Q: What does r²SCAN+rVV10 on r²SCAN geometries give for one impact of a neutral 50 eV Ar atom on clean Si(100) surface with the p(2×2) buckled-dimer reconstruction (incident at 75° from the normal, on a line that passes 0.90 Å from Si at the top and 1.96 Å from Si 0.7 Å below the top, slab at 0 K) (remark: not checked against measurements; one trajectory, not a mean; too near zero to tell its sign)?
A: The reaction energy for initial slab + free projectile → relaxed slab + outgoing species at rest is 0.18 eV.